First-principles data

| crystal | space group | system | functional | V/N [Å3/atom] |
|---|---|---|---|---|
| Hg$_{2}$PbTe$_{3}$ | P-3m1, no. 164 | 2 GPa | DFT-r2SCAN | 29.1 |